When HfLu₂Au in P4/mmm, no. 123 is calculated with DFT-PBEsol, the Debye temperature derived from elastic moduli is 212.3 K.